## B1 lead(II) sulfide, In substitutional on Pb (In(Pb)), x_In = 12.5%
HSEsol results
remark: doubtful: the step to a band edge, which was taken from another method's bands, may not hold here
calculated gap between filled and empty levels: 0.000 eV

## (001)-oriented B1 lanthanum antimonide surface, d_slab = 19.6 Å
rev-vdW-DF2 results
remark: doubtful: it includes the strain energy of another functional's geometry
surface energy: 0.66 J/m2

## Rh5Ti3 (space group No. 55)
DFT (r2SCAN) results
remark: doubtful: the average over energy may be far from the value at the Fermi level itself, and can even change the other way
density of states within about 0.4 eV of the Fermi level: 0.500 states/eV per atom

## (100)-oriented ordered InSe0.5S0.5 surface (space group No. 31), d_slab = 8.1 Å
AM05 results
calculated smallest direct gap: 1.214 eV